Calculated properties

Crystal; System; Functional; Remark; ω_harm (intensity-weighted mean) [cm^-1]
α-cristobalite SiO2(101) with 4.9 single silanols per nm²; "band of the Si-O stretch of OH bonded to Si (mixed with the motion of the slab's own bonds; 2 modes per cell) at the reacting site after the step O-H* + Si(nPr)Cl3 → O-SiCl3* + C3H8, 1.6 nm² cell"; rev-vdW-DF2; "such values missed their lab check in r2SCAN+rVV10; the product may have lower forms"; 945